SiP (C2/m), anion: P by HSE06 => ΔE_hydrolysis (to PH3) -1.47 eV per H₂O